formula  space group  theory  result
Bi2SrO4  C2/c  r²SCAN+U  volume 19.3 Å3/atom
ordered Sn0.5Ge1.5S3  P21  DFT-r2SCAN  ρ 3.33 g/cm3; ΔE vs. competing phases 16 meV/atom; E_coh per atom 3.65 eV per atom
NbCrInO7  P-3  r²SCAN+rVV10  calculated direct band gap 2.69 eV
Hf2PbGe9O24  P-31m  DFT-r2SCAN  net spin moment 0.00 μB/atom